Computed values

Measurements on GeO2 (P42/mnm) find a highest zone-centre phonon of 870 cm⁻¹ (rutile, B2g Raman). LDA gives rutile GeO2 (space group P42/mnm) (remark: without LO-TO splitting) an ω_max(Γ) of 842 1/cm.
PBEsol gives C2NbSi (space group P6_3mc, No. 186) (pressure: 20 GPa) a volume per atom of 11.2 Å³/atom.
In experiments on MoPt (phase not stated), the density is 15.7 g/cm³ (approximate). PBEsol gives MoPt (space group P4/mmm, No. 123) a density of 16.21 g/cm^3, a mean nearest-neighbour (NN) spacing of 2.700 angstrom, a lattice parameter along the a axis of 2.700 angstrom, a c lattice constant of 4.090 angstrom and an avg. NN distance at the Mo site (12 neighbors) of 2.765 angstrom.
PBEsol predicts that CaCuP (space group P63/mmc) (+1% biaxial strain in the (0001) plane, other dimensions held) (remark: doubtful) has a mean biaxial stress (tension positive) of 2.435 GPa.